Simulation summary

- ZrAgZn2 [Fm-3m], (110) slab, 9.0 Å film: PBEsol workfunction 4.36 eV
- LuPtP [P-6m2], (11-20) slab, 10.1 Å film: r2SCAN (remark: doubtful) workfunction 4.26 eV
- La2Pd6B [R-3m], (0001) slab, 5.1 Å film: HSEsol workfunction 3.58 eV
- NbW4 [C2/m], (100) slab, 13.0 Å film: r2SCAN+SOC workfunction 4.40 eV
- NbW [P4/nmm], (100) slab, 11.3 Å film: HSE06 workfunction 4.70 eV
- ScZr2Zn5 [I4/mmm], (100) slab, 11.1 Å film: HISS workfunction 4.02 eV
- TiNb2Ga2, film, in (100) orientation,, about 14 Å thick (on the ordered crystal's own axes), with Ge for the outermost Ga: PBEsol workfunction 4.14 eV
- BaYPt2P2 [P-3m1], (11-20) slab, 10.3 Å film: r2SCAN+D3(BJ)-ATM+SOC workfunction 3.50 eV
- NiCu, film, in (001) orientation,, about 12 Å thick, with Mn for the outermost Cu: PBEsol workfunction 4.58 eV
- WSnS2Se2, two-dimensional (2D) nanosheet: r2SCAN+SOC (remark: doubtful) workfunction 5.84 eV
- Sr2NbO4 [I4/mmm], (100) slab, 6.0 Å film: TASK workfunction 2.12 eV
- Ba2In [Pnma], (100) slab, 15.7 Å film: PBEsol workfunction 2.31 eV